First-principles data

Calculations on V_Ga-As_Ga in zinc-blende gallium monoarsenide (charge -2, spin 1/2, about Cs symmetry, nucleus: As with 2 Ga at 2.47 Å and 1 As at 2.50 Å, 4.36 Å from the atom with the most spin) with DD-PBE0 on HSE06 geometries yield a CQ(⁷⁵As) of 153 MHz and an atomic spin population (Voronoi partitioning) of 0.107 electrons.